Crystal; System; Theory; Remark; Stable charge state at the VBM of Si0.75Ge0.25 [e]; Thermodynamically stable charge state at E_F = E_CBM in Si0.75Ge0.25 [e]
near-interface V_Si in a SiO2/Si0.75Ge0.25(001) stack (Si0.75Ge0.25 strained to Si); depth in Si0.75Ge0.25 = 7.8 Å relative to interface 1, first-shell neighbours 1×Ge, 3×Si; TASK; "one site in one model; shallow levels aren't counted"; 0.00; -2